Simulation summary

decomposition of chemisorbed or physisorbed NH2CH2CH2NH2 to surface-bound NH2CH2CH2NH and H on Al/Ni-terminated NiAl(110); RPBE//rev-vdW-DF2; energy barrier for the surface reaction from the adsorbed initial state: 0.99 eV; transition-state energy relative to the gas-phase reactant: 0.42 eV
the reaction CH2NH* → CH2N* + H* on Ru(0001); optB88-vdW//rev-vdW-DF2 (remark: the same calculation in rev-vdW-DF2 missed its lab check); energy barrier for the surface reaction from the adsorbed initial state: 0.79 eV; transition-state energy relative to the gas-phase reactant: -1.07 eV
surface reaction CCHCHCC_ads → CHCHCC_ads + C_ads at the Al/Co-terminated (110) surface of CoAl; optB88-vdW//rev-vdW-DF2 (remark: the same calculation in rev-vdW-DF2 missed its lab check); energy barrier for the surface reaction from the adsorbed initial state: 1.69 eV
surface reaction SiH2Cl_ads → SiHCl_ads + H_ads on single-crystal Mo(110); r²SCAN+rVV10//rev-vdW-DF2 (remark: the same calculation in rev-vdW-DF2 missed its lab check); energy barrier for the surface reaction from the adsorbed initial state: 0.12 eV
surface reaction SiH2Cl_ads → SiH2_ads + Cl_ads on single-crystal Rh(211); r²SCAN+rVV10//rev-vdW-DF2 (remark: the same calculation in rev-vdW-DF2 missed its lab check; a bond is so stretched that an adsorbate may be little more than its pieces; the slab's lower magnetic state isn't used); energy barrier for the surface reaction from the adsorbed initial state: 0.04 eV
splitting of adsorbed SiHN(C(CH3)(NCH3))(CH3) into surface-bound SiH and N,N'-dimethylacetamidinate fragments on the (111) face of copper, Me-amd: N,N'-dimethylacetamidinate; r²SCAN+rVV10//rev-vdW-DF2 (remark: the same calculation in rev-vdW-DF2 missed its lab check); energy barrier for the surface reaction from the adsorbed initial state: 0.40 eV
*CHNH2 → *CHNH + *H on Al3Ti(110) (Al-terminated); RPBE//rev-vdW-DF2; energy barrier for the surface reaction from the adsorbed initial state: 1.05 eV
*SiHBr → *SiBr + *H on NbSi2(10-12) (Si-terminated); r²SCAN+rVV10//rev-vdW-DF2 (remark: the same calculation in rev-vdW-DF2 missed its lab check); energy barrier for the surface reaction from the adsorbed initial state: 0.02 eV
surface reaction COOH_ads → CO2_ads + H_ads on single-crystal Ir(111); r²SCAN+rVV10//rev-vdW-DF2 (remark: the same calculation in rev-vdW-DF2 missed its lab check); energy barrier for the surface reaction from the adsorbed initial state: 1.11 eV
CN(a) → C(a) + N(a) step on a CoSi2(111) slab with Si termination; optB88-vdW//rev-vdW-DF2 (remark: the same calculation in rev-vdW-DF2 missed its lab check; a much lower path may exist); energy barrier for the surface reaction from the adsorbed initial state: 2.33 eV
elementary step SiClN(CH3)2* + * → N(CH3)2* + SiCl* on Si-terminated TiSi2(111) in the C54 phase; RPBE//rev-vdW-DF2; energy barrier for the surface reaction from the adsorbed initial state: 0.58 eV
reaction C6H6* → cyclo[CCHCHCHCHCH]* + H* on Si-terminated hexagonal MoSi2(10-11); RPBE//rev-vdW-DF2 (remark: the reactant is unbound in this method, so this means little); energy barrier for the surface reaction from the adsorbed initial state: 1.03 eV
the reaction IrH(PF3)* → Ir(PF3)* + H* on Si-terminated IrSi(011) (axes b < a < c); optB88-vdW//rev-vdW-DF2 (remark: the same calculation in rev-vdW-DF2 missed its lab check); energy barrier for the surface reaction from the adsorbed initial state: 0.91 eV
*CH3C(CH2)(CH3)N → *CH3C(CH2)CH3 + *N on Mo5Si3(110) (Si-terminated); RPBE//rev-vdW-DF2; energy barrier for the surface reaction from the adsorbed initial state: 0.77 eV
elementary step CH3CCHC* + * → CH2CCHC* + H* on θ-CuAl2(001) with Al termination; rev-vdW-DF2 (remark: this method missed its lab check; the surface itself rearranges); energy barrier for the surface reaction from the adsorbed initial state: 1.01 eV
reaction CHNH* → HCN* + H* on Si-terminated ZrSi2(021) (axes c < a < b); RPBE//rev-vdW-DF2; energy barrier for the surface reaction from the adsorbed initial state: 1.29 eV
decomposition of chemisorbed or physisorbed TiF2 to surface-bound TiF and F on N/Ti-terminated TiN(100); rev-vdW-DF2 (remark: this method missed its lab check); energy barrier for the surface reaction from the adsorbed initial state: 1.56 eV
*CHCC → *CCC + *H on TaSi2(10-12) (Si-terminated); optB88-vdW//rev-vdW-DF2 (remark: the same calculation in rev-vdW-DF2 missed its lab check; the surface itself rearranges); energy barrier for the surface reaction from the adsorbed initial state: 1.28 eV
CH3NH2* → CH2NH2* + H* on Si-terminated HfSi(210) (b < c < a); r²SCAN+rVV10//rev-vdW-DF2 (remark: the same calculation in rev-vdW-DF2 missed its lab check); energy barrier for the surface reaction from the adsorbed initial state: 1.39 eV; transition-state energy relative to the gas-phase reactant: -0.22 eV
surface reaction CHCC_ads → CH_ads + C2_ads at the Al/Ir-terminated (110) surface of IrAl; RPBE//rev-vdW-DF2; energy barrier for the surface reaction from the adsorbed initial state: 0.83 eV
the reaction Mo(NH3)F* → Mo(NH2)F* + H* on Mo/N-terminated β-Mo2N(001); optB88-vdW//rev-vdW-DF2 (remark: the same calculation in rev-vdW-DF2 missed its lab check); energy barrier for the surface reaction from the adsorbed initial state: 0.57 eV